DFT results

formula	symmetry	method	calculated E_g [eV]
Ta3NbW2Cu2	Pmm2, No. 25	OFR2	0.00